Calculated properties

crystal	symmetry	system	functional	remark	result
a-InGaZnO4 model prepared by cooling at 3 K/ps	-	O atom (bonded to 3 In and 1 Ga; 3.81 Å from the defect) at an O vacancy holding one H (charge -1; as H on metal; the missing O was bonded to 3 Ga; nearest metals Ga at 1.9 Å, Ga at 2.4 Å, Ga at 2.5 Å, Ga at 2.7 Å and Zn at 3.4 Å)	r²SCAN	not checked against measurements; a learned potential made the glass; it may ionize in a larger cell; metals trap two of the electrons, and in HSE06 such forms are almost never as stable as charge +1; without the cell's charged background, about 0.2 eV higher per unit of positive charge; with the core hole its sign may differ	initial-state ΔBE(O 1s) vs. the O mean in the defect-free film -0.01 eV; initial-state oxygen 1s core-electron binding energy minus that of the same atom without the defect 0.09 eV
free-standing monolayer h-BN with a four-atom hole (one N and its three neighbours) whose 6 rim atoms are O-substituted, plus one adsorbed W atom	-	-	r2SCAN+rVV10	not checked against measurements; assumes that the spin changes freely	permeation barrier across the sheet, referenced to the landing site 1.46 eV
H-terminated Si(001)-(2×1)	-	reaction Si2H6(g) + H* → SiH3* + SiH4(g) (exchange with a surface group; the two bonds swap partners) at a surface Ge atom next to Ge, 2.36 nm² surface cell	ωB97M-V//r2SCAN+rVV10 with a CCSD(T) cluster correction	not checked against measurements	binding energy before reaction (negative if bound) -0.47 eV; reaction energy ΔE, separated reactants → separated products -0.49 eV; ΔE_rxn from the separated reactants to the adsorbed products, prior to desorption -0.76 eV; E_des of the gaseous product 0.28 eV
gas-phase dissociative electron attachment e⁻ + Ta(OMe)5 → Ta(OMe)4⁻ + OCH3	-	-	ωB97M-V//ωB97X-D3(BJ)	not checked against measurements	minimum energy thermochemically required for the reaction at 0 K 3.65 eV
added molybdenum atom in amorphous silicon oxycarbide with 9% C and no H	-	charge: 0, configurational average over supercells	PBEsol on r2SCAN geometries	not checked against measurements; the glass is a bond-switching model	overall barrier to travel 10 Å from the most stable position 2.91 eV
methyl-terminated amorphous SiO2 with residual OH (2.8 Si-CH3 and 1.4 OH per nm²), a model of SiOCH	-	H2 adsorbed on a full inhibitor layer of CF3COOH (bound by CF3COOH + OH* → C2O2F3* + H2O; 0.7 per nm²), 1.45 nm² supercell	HSE06-D3(BJ)//r2SCAN+rVV10	r2SCAN+rVV10 missed its lab check on layers' densities and losses; one patch of a glass that a learned potential made; the slab may have a lower form	ΔE_ads for the molecularly adsorbed state (negative = stable) -0.11 eV
transition state of the gas-phase reaction HfI4 + cyclo[NHSiH2NHSiH2] → Hf(cyclo[NSiH2NHSiH2])I3 + HI	-	singlet path; second reactant: a molecular model of a silazane ring of two Si; surface modeled: silicon nitride	ωB97X-D3(BJ)	-	unsigned imaginary frequency ν_i 272 cm⁻¹; Hirshfeld charge of the first reactant fragment 0.03 e
Mo((CH3)3CN)2(CH3NCH2)(N(CH3)2) adsorbed on Mo(321)	-	-	rev-vdW-DF2	some starts fell apart, so it may be short-lived	net charge of the adsorbed species by Bader analysis -1.94 e; adsorption-induced work function change at a coverage of one adsorbate per 1.67 nm² -1.07 eV; ω_max of the adsorbate (harmonic) 3099 cm⁻¹
hexagonal La2O3	#164	point defect Zr_La, most favourable atomic arrangement for each defect charge	r²SCAN	not checked against measurements	relaxation volume in charge state +1 with the Fermi level at the valence band maximum -9.0 Å³; relaxation volume (charge state +1, electron reservoir at the CBM) -8.7 Å³; change in formation energy per unit tensile biaxial strain in the (001) plane for charge state +1 with the Fermi level at the valence band maximum 134 meV/%; strain derivative of the defect formation energy for uniaxial stress along [100] (tensile strain positive), charge state +1, E_F at the VBM, minimum over defect orientations 7 meV/%; max ∂E_form/∂ε for [100] uniaxial stress, tension positive, maximum taken over orientations, charge state q = +1, ε_F = VBM 63 meV/%
a Si vacancy near the interface of SiO2 on 4H-SiC(11-20)	-	3.8 Å into the 4H-SiC from interface 2, at a site bonded to 4 C	HSE06	one site in one model; this method missed its lab check	(-2/-3) charge transition level above the VBM of amorphous SiO2 4.94 eV; thermodynamic transition level (-2/-3), energy below the conduction band minimum of amorphous SiO2 2.53 eV
layered hexagonal (held flat) GaN with Gd on 33.3% of the cation sites	-	stress-free, one quasi-random Ga32Gd16N48 cell	PBEsol	not checked against measurements	total energy difference with respect to the wurtzite phase 252.4 meV per formula unit
gaseous PtO(OH)2⁻	-	doublet, anion of: dihydroxooxoplatinum	ωB97X-D3(BJ)	-	Pt Hirshfeld charge 0.20 e; Hirshfeld charge of the monatomic O ligand on the Pt center -0.47 e; minimum Hirshfeld charge of any OH ligand -0.37 e; highest Hirshfeld charge on an OH ligand -0.36 e; Hirshfeld spin population on the Pt atom 0.45; Hirshfeld spin on the terminal O bound directly to the central Pt 0.50